First-principles data

Task: estimate the rev-vdW-DF2 result for the reaction Al(hfac)(CH3)* → Al(hfac)* + CH3* on Rh(100) (hfac: hexafluoroacetylacetonate) (remark: this method puts whole depositions too far uphill).
Answer: reaction energy at infinite separation of the adsorbed species 0.47 eV

Q: What does r2SCAN+rVV10//rev-vdW-DF2 give for the dissociation of adsorbed HCHO into CH2* and O* on Ru(0001) bearing 1.3 2,4-dimethylpentadienyl per nm² (1.59 nm² cell, dmpd: 2,4-dimethylpentadienyl) (remark: not checked against measurements)?
A: The reaction energy at infinite separation of the adsorbed species is -1.16 eV.

Task: estimate the RPBE//rev-vdW-DF2 result for the reaction N(CH3)3* → CH3N(CH2)CH3* + H* on Al/Ru-terminated RuAl(110) (remark: not checked against measurements).
Answer: reaction energy at infinite separation of the adsorbed species -0.03 eV

Q: What does RPBE//rev-vdW-DF2 give for the reaction Ir(MeCp)(cod)* + O* → Ir(MeCp)* + cyclo[CH(O)CH2CH2CHCHCH2CH2CH]* on Ir(100) (cod: 1,5-cyclooctadiene) (remark: this method puts whole depositions too far uphill)?
A: The reaction energy at infinite separation of the adsorbed species is -2.05 eV.

Q: What does RPBE//rev-vdW-DF2 give for CH3OH* → CH3O* + H* on Mo(110) precovered with 6.2 I/nm² (1.12 nm² cell) (remark: not checked against measurements)?
A: The reaction energy at infinite separation of the adsorbed species is -1.12 eV.

Task: estimate the optB88-vdW//rev-vdW-DF2 result for the reaction AlH(Me-amd)* → Al(Me-amd)* + H* on Al/Cu-terminated η2-CuAl(001) (axes b < c < a) (Me-amd: N,N'-dimethylacetamidinate) (remark: this method puts whole depositions too far uphill).
Answer: reaction energy at infinite separation of the adsorbed species 0.68 eV

Task: estimate the optB88-vdW//rev-vdW-DF2 result for the reaction Zr(CH3CH(CH2)CH3)Br3* → Zr(CH3C(CH2)CH3)Br3* + H* on Al-terminated D023-ZrAl3(110) (remark: this method puts whole depositions too far uphill).
Answer: reaction energy at infinite separation of the adsorbed species 0.02 eV

Task: estimate the HSE06-D3(BJ)//r2SCAN+rVV10 result for the reaction O-Mn(EtCp)* + NH3 → O-Mn(NH2)* + EtCpH (co-reactant's ligand exchange; following O-H* + Mn(EtCp)2 → O-Mn(EtCp)* + EtCpH; the grafted Mn is bonded to one O and one OH of the surface) on hydroxylated α-cristobalite SiO2(101) with 4.9 single silanols per nm² (1.63 nm² cell) (remark: not checked against measurements; other bonds change too).
Answer: reaction energy ΔE, separated reactants → separated products -0.08 eV, reaction energy from separated reactants to adsorbed products, before desorption -0.99 eV and energy needed to release the adsorbed product into the gas phase 0.91 eV

Task: estimate the RPBE//rev-vdW-DF2 result for AlH(CH3)2* → Al(CH3)2* + H* on Al/Ni-terminated NiAl(110) with 1.2 iPr-amd per nm² (1.64 nm² cell, iPr-amd: N,N'-diisopropylacetamidinate) (remark: this method puts whole depositions too far uphill).
Answer: reaction energy at infinite separation of the adsorbed species -0.12 eV

Q: What does RPBE//rev-vdW-DF2 give for the reaction AlH2(CH3)* → AlH(CH3)* + H* on Al/Cu-terminated θ-CuAl2(101) (remark: this method puts whole depositions too far uphill)?
A: The reaction energy at infinite separation of the adsorbed species is -0.14 eV.

Q: What does r2SCAN+rVV10 give for the etch step (*Si)2Si(OH)2 + OH(g) → (*Si)Si(OH)3 + *Si• (OH• breaking the Si-Si back bond; once the site has reacted with 1 H2O) on Si(111), with one H on each top Si atom (1.15 nm² cell) (remark: not checked against measurements; its electronic state is in doubt)?
A: The energy of reaction at the most stable site found, referenced to the separated reactants is -2.94 eV.

Task: estimate the RPBE//rev-vdW-DF2 result for the reaction HfCp(NH)* + H* → Hf(NH)* + CpH* on Hf/N-terminated HfN(100) (remark: this method puts whole depositions too far uphill).
Answer: reaction energy at infinite separation of the adsorbed species 1.95 eV